monoclinic LaAlTe₂ (space group Pm)
functional: r2SCAN+rVV10
calculated band gap: 0.53 eV

RbTi5Se8 (space group C2/m)
functional: HSE06
calculated band gap: 0.76 eV